{"formula": "CdHgTe2", "sg": "P-4m2, tetragonal", "xc": "DFT-PBEsol", "atomic volume [Å³/atom]": 34.4}
{"formula": "ZnS", "sg": "P63mc", "case": "+3% biaxial strain in the (0001) plane", "observed": "unstrained ZnS (β, F-43m): band gap = 3.6 eV (0 K)", "xc": "DFT-PBEsol", "theoretical smallest valence-to-conduction band gap at the same k-point [eV]": 1.760}
{"formula": "PtTe2", "case": "sheet, biaxially strained in plane by +1%", "xc": "HSE06@PBE", "E_vac − E_CBM [eV]": 3.93}
{"formula": "V2SSe3", "sg": "P3m1, trigonal", "xc": "PBE+D3(BJ)", "density of states within about 0.2 eV of the Fermi energy [states/eV per atom]": 0.401, "near-E_F spin polarization [%]": -27.81, "maximum site-projected spin moment [μB]": 0.812}